thermal ALD of NiSi2 on Si-terminated NiSi2(111) from Ni(CH2CHCH2)Cp, then SiH4 (doses: 10 Pa for 2 s then 100 Pa for 10 s, with 5 s purges) was studied in a mean-field microkinetic model on r2SCAN+rVV10//rev-vdW-DF2 (worse than guessing on published processes) (remark: this model missed its lab check; growth from the precursor alone may be false; the model has no sink for the precursor's carbon, so any that stays limits growth; no growth of NiSi2, with solid C favoured; that may be false, as this functional puts deposition too far uphill), where its net Ni atom uptake per ALD cycle at 200 °C equals 0.00 atoms/nm² and its net Si atom uptake per ALD cycle at 200 °C equals 0.00 atoms/nm².

Within a mean-field microkinetic model on r2SCAN+rVV10//rev-vdW-DF2 (worse than guessing on published processes), thermal ALD of NiSi on Ni/Si-terminated NiSi(111) from Ni(Me-amd)2, then SiH4, then H2 (doses: 10 Pa for 2 s then 100 Pa for 10 s then 100 Pa for 10 s, with 5 s purges, Me-amd: N,N'-dimethylacetamidinate) (remark: this model missed its lab check; growth from the precursor alone may be false; the precursor already loosens a ligand as it lands; the model has no sink for the precursor's carbon, so any that stays limits growth; unlimited, CVD-like growth from an endless supply of gas, with solid C favoured; the amount may depend on the film's assumed reach) is found to have a net Ni atom uptake per ALD cycle at 400 °C of 2800 atoms/nm² and a net Si atom uptake per ALD cycle at 400 °C of 3000 atoms/nm².

Within a mean-field microkinetic model on optB88-vdW//rev-vdW-DF2 (worse than guessing on published processes), thermal ALD of Ni2Si on Ni-terminated δ-Ni2Si(100) (axes b < a < c) from Ni(iPr-dad)2, then SiH3CH3 (doses: 10 Pa for 2 s then 100 Pa for 10 s, with 5 s purges, iPr-dad: 1,4-diisopropyl-1,4-diazabutadiene) (remark: this model missed its lab check; growth from the precursor alone may be false; the model has no sink for the precursor's carbon, so any that stays limits growth; saturation is unsure, as dense layers rebuild the surface; self-limited growth, off the film's composition, with solid C favoured) is found to have a net Ni atom uptake per ALD cycle at 200 °C of 0.24 atoms/nm² and a net Si atom uptake per ALD cycle at 200 °C of 0.47 atoms/nm².